Simulation summary

| crystal | space group | system | functional | remark | ΔE_f [eV] | measured |
|---|---|---|---|---|---|---|
| hexagonal diamond Si | P63/mmc | neutral vacancy (v_Si), 48 atoms per supercell, pure elements as reference | vdW-DF-cx | doubtful: it includes the strain energy of another functional's geometry | 3.00 | Si (Fd-3m): vacancy formation energy 3.6 eV (error 0.2 eV) |
| CuAl2-type CrSb2 | I4/mcm | neutral Cr vacancy, 24-atom cell, Cr-rich | PBE | - | -0.24 | - |
| TaNbN | P31m | neutral N vacancy defect (v_N) (site 1 of 2), 27 atoms per supercell, pure elements as reference | SevenNet-l3i5 (machine-learned potential) | - | 2.73 | - |
| Mg4ZnO5 | R-3m | neutral O vacancy defect (v_O) (site 3 of 3), 40 atoms per supercell, pure elements as reference | PBEsol | - | 6.88 | - |
| Mg4HfN4 | P-43m | neutral native Mg interstitial (Mg_i), 36 atoms per supercell, pure elements as reference | PBE | doubtful: it includes the strain energy of another functional's geometry | -0.83 | - |
| ZrAg | R-3m | neutral Ag on the Zr site (Ag_Zr), Zr-rich limit, 32-atom supercell | LDA | doubtful: it includes the strain energy of another functional's geometry | 0.04 | - |
| InGaS3 | R32 | neutral Ga on the In site (Ga_In), 30 atoms per supercell, pure elements as reference | PET-MAD-S 1.6 (machine-learned potential) | - | 0.33 | - |
| GaSe | - | neutral Se vacancy in a sheet, 36-atom cell, Ga-rich | PBEsol | - | 1.62 | - |
| PbSnTe2 | R-3m | neutral Te on the Pb site (Te_Pb), 28 atoms per supercell, pure elements as reference | PET-OMat-S (machine-learned potential) | - | 1.51 | - |
| Ga7P4As2Sb | P1 | neutral Ga vacancy defect (v_Ga) (next to 1 As, 1 P and 2 Sb), 28 atoms per supercell, pure elements as reference | revPBE+D3(BJ) | doubtful: it includes the strain energy of another functional's geometry | 2.27 | - |
| Na4HgP2 | R-3m | neutral Na vacancy defect (v_Na) (10-fold site), 28 atoms per supercell, pure elements as reference | MACE-MPA-0 (machine-learned potential) | - | 1.20 | - |
| ScInO3 | P63/mmc | neutral O vacancy defect (v_O) (3-fold site), 30 atoms per supercell, pure elements as reference | PBEsol | doubtful | 6.37 | - |
| Al4Se3S | Cm | neutral native S interstitial (S_i), 32 atoms per supercell, pure elements as reference | rev-vdW-DF2 | - | -1.08 | - |
| Sn3GeO8 | Pmmm | neutral O vacancy defect (v_O) (site 1 of 4), 24 atoms per supercell, pure elements as reference | LAK | doubtful: it includes the strain energy of another functional's geometry | 4.65 | - |
| HgZnSSe | R3m | neutral Hg vacancy defect (v_Hg), 28 atoms per supercell, pure elements as reference | revPBE+D3(BJ) | doubtful: it includes the strain energy of another functional's geometry | 2.37 | - |
| SiGe7 | P-42m | neutral Si vacancy defect (v_Si), in-plane strain: -1.5% biaxial, plane: (001), cell size: 32 atoms, μ_Ge at the Ge-rich limit | r2SCAN | doubtful: it includes the strain energy of another functional's geometry | 3.21 | - |
| Bi2Sb2Se3Te3 | - | neutral Te vacancy defect (v_Te) (next to 3 Sb) in a sheet, 20 atoms per supercell, pure elements as reference | PBE | - | 1.17 | - |
| AlInGa2O6 | R3 | neutral native O interstitial (O_i), 40 atoms per supercell, pure elements as reference | LDA | doubtful: it includes the strain energy of another functional's geometry | 1.89 | - |
| LaAgO2 | P63/mmc | neutral La on the Ag site (La_Ag), 32 atoms per supercell, pure elements as reference | PBEsol | doubtful: it includes the strain energy of another functional's geometry | -1.85 | - |
| LaSbTe | P4/nmm | neutral La vacancy defect (v_La), 24 atoms per supercell, pure elements as reference | MACE-MPA-0 (machine-learned potential) | - | 5.39 | - |
| Ga3AsN2 | Cmc21 | neutral F interstitial, 36-atom cell, from the pure elements | SevenNet-0+D3(BJ) (machine-learned potential) | - | -2.57 | - |
| Ta3Ge5Si | C2 | neutral Ge vacancy defect (v_Ge) (next to 5 Ge and 5 Ta), 27 atoms per supercell, pure elements as reference | PBE | - | 1.21 | - |
| GeBiSbTe4 | - | neutral Sb vacancy in a sheet, 28-atom cell, from the pure elements | RPBE | doubtful: it includes the strain energy of another functional's geometry | 0.81 | - |
| MgAg2SiS4 | I-4 | neutral Mg vacancy, 32-atom cell, from the pure elements | PBEsol | - | 4.29 | - |
| FeGa2Te4 | P-42m | neutral native Fe interstitial (Fe_i), 28 atoms per supercell, pure elements as reference | PBEsol | not the ground state | 0.89 | - |
| InGaAl4N6 | Cm | neutral Al vacancy defect (v_Al) (site 3 of 4), 24 atoms per supercell, pure elements as reference | r2SCAN+D3(BJ) | doubtful: it includes the strain energy of another functional's geometry | 9.40 | - |
| Al2GaP3 | P3m1 | neutral native Al interstitial (Al_i), 24 atoms per supercell, pure elements as reference | PBEsol+D3(BJ) | doubtful: it includes the strain energy of another functional's geometry | 2.95 | - |
| Ge3Si3N8 | Pm | neutral Ge vacancy defect (v_Ge) (site 1 of 3), 28 atoms per supercell, pure elements as reference | PET-OMat-S (machine-learned potential) | - | 8.62 | - |
| InP | I-4m2 | neutral In vacancy defect (v_In), in-plane strain: +2% biaxial, plane: (001), cell size: 32 atoms, μ_In at the In-rich limit | PBEsol | doubtful | 4.03 | - |
| rutile TiO2 | - | neutral Ti vacancy defect (v_Ti), O-rich limit, 24-atom supercell | revPBE | doubtful: it includes the strain energy of another functional's geometry | 5.37 | - |
| NaGaSe2 | I4/mcm | neutral Se vacancy defect (v_Se), 32 atoms per supercell, pure elements as reference | PBEsol | - | 2.43 | - |
| TaWS4 | P-6m2 | neutral W vacancy defect (v_W), 24 atoms per supercell, pure elements as reference | PBE | doubtful: it includes the strain energy of another functional's geometry | 6.09 | - |